Simulation summary

[r2SCAN] In-Ga-Zn oxide (amorphous, 2:3:1 metal atomic ratio), O atom (bonded to 3 Ga at 1.83 to 1.92 Å), no defects, quench #8 (remark: such values missed their lab check; a learned potential made the glass): quadrupole coupling C_Q of ¹⁷O = 5.40 MHz, field-gradient asymmetry η = 0.22
[r2SCAN] In-Ga-Zn oxide (amorphous, 1:2:1 metal atomic ratio), O atom (bonded to 1 In, 1 Ga and 2 Zn; 2.78 Å from the defect) at an O vacancy with one H 2.4 Å away (charge -1; as H on metal; the missing O was bonded to 3 Ga; the metals nearest to the vacant site are Ga at 1.4 Å, Zn at 2.0 Å, Ga at 2.3 Å, Zn at 3.0 Å and Ga at 3.2 Å) (remark: such values missed their lab check; a learned potential made the glass; metals trap two of the electrons, and in HSE06 such forms are almost never as stable as charge +1): quadrupole coupling C_Q of ¹⁷O = -3.19 MHz, field-gradient asymmetry η = 0.26
[LAK on r²SCAN geometries] amorphous In-Ga-Zn oxide (In:Ga:Zn = 1:4:1), O atom (bonded to 1 In and 2 Ga; 2.69 Å from the defect) at an O vacancy holding one H (charge -1; as H on metal; the missing O was bonded to 3 Ga and 1 Zn; nearest metals Ga at 1.5 Å, Ga at 1.8 Å, Zn at 2.2 Å, Ga at 2.4 Å and Zn at 3.4 Å) (remark: such values missed their lab check; a learned potential made the glass; it may ionize in a larger cell; metals trap two of the electrons, and in HSE06 such forms are almost never as stable as charge +1): quadrupole coupling C_Q of ¹⁷O = 3.50 MHz
[HSE06 on r²SCAN geometries] amorphous Ga-Zn oxide (Ga:Zn = 5:1), O atom (bonded to 3 Ga; 2.69 Å from the defect) at an O vacancy (charge 0; the missing O was bonded to 2 Ga and 1 Zn; nearest metals Ga at 1.2 Å, Ga at 1.6 Å, Zn at 2.5 Å, Ga at 3.1 Å and Ga at 3.3 Å) (remark: such values missed their lab check; a learned potential made the glass): quadrupole coupling C_Q of ¹⁷O = 6.12 MHz
[LAK on r²SCAN geometries] amorphous In-Ga-Zn oxide (In:Ga:Zn = 2:1:3), O atom (bonded to 2 In, 1 Ga and 1 Zn; 3.20 Å from the defect) at an O vacancy holding one H (charge -1; as H on metal; the missing O was bonded to 2 In and 2 Zn; nearest metals In at 1.4 Å, In at 2.3 Å, Zn at 2.4 Å, Zn at 3.1 Å and Zn at 3.1 Å) (remark: such values missed their lab check; a learned potential made the glass; it may ionize in a larger cell; metals trap two of the electrons, and in HSE06 such forms are almost never as stable as charge +1): quadrupole coupling C_Q of ¹⁷O = -2.65 MHz
[r2SCAN] amorphous In-Ga-Zn oxide (In:Ga:Zn = 3:2:1), O atom (bonded to 2 Ga and 1 Zn; 2.86 Å from the defect) at an O vacancy with one H 2.9 Å away (charge -1; as H on metal; the missing O was bonded to 1 In, 1 Ga and 2 Zn; the metals nearest to the vacant site are Ga at 1.7 Å, In at 1.9 Å, Zn at 2.2 Å, Zn at 2.3 Å and In at 3.6 Å) (remark: such values missed their lab check; a learned potential made the glass; it may ionize in a larger cell; metals trap two of the electrons, and in HSE06 such forms are almost never as stable as charge +1): quadrupole coupling C_Q of ¹⁷O = 5.11 MHz, field-gradient asymmetry η = 0.64
[r2SCAN] amorphous In-Ga-O with In:Ga = 2:1, O atom (bonded to 1 In and 2 Ga at 1.84 to 2.09 Å), no defects, quench #4 (remark: such values missed their lab check; a learned potential made the glass): quadrupole coupling C_Q of ¹⁷O = 4.55 MHz, field-gradient asymmetry η = 0.47
[LAK on r²SCAN geometries] amorphous In-Ga-O with In:Ga = 1:2, O atom (bonded to 1 In and 2 Ga; 2.91 Å from the defect) at an O vacancy (charge 0; the missing O was bonded to 2 In and 1 Ga; nearest metals Ga at 1.4 Å, In at 2.1 Å, In at 2.5 Å, Ga at 2.9 Å and Ga at 3.3 Å) (remark: such values missed their lab check; a learned potential made the glass): quadrupole coupling C_Q of ¹⁷O = 4.16 MHz
[r2SCAN] amorphous Ga-Zn-O with Ga:Zn = 2:1, O atom (bonded to 2 Ga and 2 Zn at 1.91 to 2.10 Å), no defects, quench #7 (remark: such values missed their lab check; a learned potential made the glass): quadrupole coupling C_Q of ¹⁷O = 3.18 MHz, field-gradient asymmetry η = 0.49
[HSE06 on r²SCAN geometries] amorphous InGaZnO4, O atom (bonded to 1 In, 1 Ga and 1 Zn; 2.68 Å from the defect) at an O vacancy with one H 2.4 Å away (charge -1; as H on metal; the missing O was bonded to 3 In and 1 Ga; the metals nearest to the vacant site are Ga at 1.4 Å, In at 1.9 Å, In at 2.1 Å, In at 2.5 Å and Ga at 3.4 Å) (remark: such values missed their lab check; a learned potential made the glass; it may ionize in a larger cell; metals trap two of the electrons, and in HSE06 such forms are almost never as stable as charge +1; the sign means little, as η is near 1): quadrupole coupling C_Q of ¹⁷O = 5.44 MHz
[HSE06 on r²SCAN geometries] amorphous In-Ga oxide (In:Ga = 3:1), O atom (bonded to 2 In and 1 Ga; 3.62 Å from the defect) at an O vacancy holding two H (charge +2; as one H on metal and a hydroxyl; the missing O was bonded to 3 In and 1 Ga; nearest metals Ga at 2.0 Å, In at 2.1 Å, In at 2.2 Å, In at 2.4 Å and In at 3.6 Å) (remark: such values missed their lab check; a learned potential made the glass): quadrupole coupling C_Q of ¹⁷O = 4.45 MHz
[LAK on r²SCAN geometries] amorphous In-Zn-O with In:Zn = 1:1, O atom (bonded to 3 In and 2 Zn; to 2 In and 1 Zn without the defect; 3.65 Å from the defect) at interstitial H (charge -1; as a hydroxyl; nearest metals In at 2.6 Å, In at 2.7 Å, In at 3.2 Å, In at 3.2 Å and In at 3.4 Å) (remark: such values missed their lab check; a learned potential made the glass; it may ionize in a larger cell; metals trap two of the electrons, and in HSE06 such forms are almost never as stable as charge +1): quadrupole coupling C_Q of ¹⁷O = 2.48 MHz